{"formula": "nickel monogermanide", "sg": "P2_13, no. 198", "case": "on the lattice of NiSi", "xc": "HSE06 hybrid DFT", "density of states within about 0.2 eV of the Fermi level [states/eV per atom]": 0.211}
{"formula": "TiHfCSb", "sg": "P-6m2, no. 187", "xc": "PET-OMat-S (machine-learned potential)", "lowest optical phonon at the zone centre (negative if imaginary) [cm⁻¹]": 60.96}